DFT results

According to LAK + defect scattering theory, the rearranged defect that replaces one Si with N in orthorhombic palladium monosilicide (PdSi) (#62) (remark: not checked against measurements; less reliable, as a host atom has left its site; may depend on the cell's size) has a residual resistivity in the dilute limit (averaged over directions) of 47.6 μΩ cm per at.%. According to PBEsol + defect scattering theory, the (O_i + V_Ti) complex in orthorhombic TiAl2 (#65) (axes labelled so that a is shorter than b) (remark: not checked against measurements) has a residual resistivity in the dilute limit (averaged over directions) of 57.6 μΩ cm per at.%. At the LAK + defect scattering theory level, the (Ti_i + V_Co) complex in cubic cobalt disilicide (CoSi2) (#225) (in a hole beside the vacant site) (remark: not checked against measurements; probably only metastable against splitting into two defects) shows a residual resistivity in the dilute limit of 17.0 μΩ cm per at.%. According to PBEsol + defect scattering theory, the (C_i + V_Ir) complex in cubic iridium (Ir) (#225) has a residual resistivity in the dilute limit of 5.32 μΩ cm per at.%. At the LAK + defect scattering theory level, interstitial C next to a vacancy of Lu in Al3Lu (Pm-3m) (remark: not checked against measurements) shows a residual resistivity in the dilute limit of 21.6 μΩ cm per at.%. According to PBEsol + defect scattering theory, the (W_i + V_Si) complex in cubic nickel disilicide (NiSi2) (#225) (in a hole beside the vacant site) (remark: not checked against measurements; the real crystal may never be dilute in its defects) has a residual resistivity in the dilute limit of 28.2 μΩ cm per at.%. According to LAK + defect scattering theory, the (O_i + V_Al) complex in monoclinic AlAu (#11) (vacant Al 2e position, closest neighbor Au 2.61 Å away, monoclinic angle β = 92°) (remark: not checked against measurements; only metastable, as the same atoms are lower as a pair) has a residual resistivity in the dilute limit (averaged over directions) of 30.2 μΩ cm per at.%.